## Fe₂OBr₄ (No. 1)
GGA-PBE results
net spin moment: 0.00 μB/atom

## Cs₂RhH₅ (No. 63)
r²SCAN results
calculated Eg: 1.71 eV